Simulation summary

Q: What does BLYP give for Cs2AgRhF6 (Fm-3m)?
A: The Poisson's ratio νH in the Hill approximation is 0.337, the isotropic aggregate VP is 3.413 km s⁻¹, the transverse acoustic velocity vT in polycrystalline form is 1.692 km s⁻¹ and the θD^el is 212.1 K.

Q: What does HSE give for InYO2 (P63/mmc) (on the lattice of InBiO2)?
A: The calculated energy gap is 0.00 eV.